Calculations on InPmSe₂ (R3̄m) with DFT (r2SCAN) yield a V/N of 30.0 Å³ per atom.
With DFT (r2SCAN), we obtain for CsGeSiH (P3m1) a ρ of 4.11 g cm⁻³, a decomposition energy (negative if stable) of 60 meV per atom and a cohesive energy of 3.04 eV/atom.
With DFT (r2SCAN), we obtain for Zr2CoAs2 (P63/mmc) a formation energy per atom of -1.02 eV/atom.
With r2SCAN+rVV10, we obtain for Hg₃OI (C2/m) a ρ of 8.74 g cm⁻³ and a cohesive energy of 1.48 eV/atom.
With time-dependent r2SCAN, we obtain for ZrTi3C4 (Pm-3m) a main EELS peak energy (TDDFT) of 23.0 eV.
With r2SCANh, we obtain for Zn₄Ge₃Mo₃O₁₆ (Pmc2₁) a calculated minimum direct band gap of 2.91 eV and a ρ of 6.18 g cm⁻³.
With DFT (PBEsol), we obtain for AlZrSb (Pnma) a formation energy per atom of -0.53 eV/atom.
Calculations on Zn₂NiLi₆Si₃ (Imm2) with DFT (r2SCAN) yield a net spin moment of 0.00 Bohr magnetons per atom.